At the HSE06 hybrid DFT level, ZnHgSeTe [Pmm2] (fixed CdZnSeTe cell) shows a calculated E_gap of 0.73 eV.
According to PET-OMAD-S (machine-learned potential), CoHfGe [Pnma] ([010] axis strained uniaxially by +1.5%) has an E_strain of 1.262 meV atom⁻¹ and a uniaxial stress (tension positive) of 1.871 GPa.
According to PET-OMat-S (machine-learned potential), Sn3CoAgAu7 [Imm2] has a cell volume per atom of 18.8 Å3/atom.
According to r2SCAN meta-GGA, MoFe2Pt3 [P4/mmm] (-1.6% biaxial strain in the (001) plane) has a magnetic moment of 1.21 Bohr magnetons per atom.